DFT results

1. AsF<sub>5</sub> (I4): r2SCAN+rVV10 crystal density 3.68 g cm⁻³, formation energy with respect to competing phases 9 meV/atom, cohesive energy (E<sub>coh</sub>) 3.49 eV atom⁻¹
2. ThSnI6 (P-31c): DFT (r2SCAN) crystal density 5.09 g cm⁻³, formation energy with respect to competing phases 28 meV/atom, cohesive energy (E<sub>coh</sub>) 3.16 eV atom⁻¹
3. Sb<sub>2</sub>O<sub>5</sub> (C2/c): DFT (r2SCAN) crystal density 6.65 g cm⁻³, cohesive energy (E<sub>coh</sub>) 4.17 eV atom⁻¹; vs lab value: density 6.7 g/cm³, cohesive energy 4.2 eV per atom
4. CaCoH<sub>5</sub> (Immm): DFT (PBE) crystal density 2.95 g cm⁻³, formation energy with respect to competing phases 112 meV/atom, cohesive energy (E<sub>coh</sub>) 2.83 eV atom⁻¹, N(E<sub>F</sub>) 0.21 per eV per atom
5. Mo<sub>4</sub>MnSiB<sub>2</sub> (I4/mcm): DFT (r2SCAN) crystal density 8.37 g cm⁻³, formation energy with respect to competing phases -6 meV/atom, cohesive energy (E<sub>coh</sub>) 5.81 eV atom⁻¹, N(E<sub>F</sub>) 0.53 per eV per atom
6. Pb<sub>2</sub>Mn<sub>3</sub>O<sub>8</sub> (C2/m): r2SCAN+U+rVV10 crystal density 6.96 g cm⁻³, formation energy with respect to competing phases -3 meV/atom
7. Rb<sub>2</sub>PbCl<sub>6</sub> (Fm-3m): r2SCAN+U crystal density 3.60 g cm⁻³, formation energy with respect to competing phases -48 meV/atom
8. rock-salt LaAs (Fm-3m): DFT (PBE) crystal density 5.98 g cm⁻³, formation energy with respect to competing phases -318 meV/atom, cohesive energy (E<sub>coh</sub>) 5.17 eV atom⁻¹, N(E<sub>F</sub>) 0.064 per eV per atom; vs lab value: cohesive energy 1039 kJ/mol (heats of formation)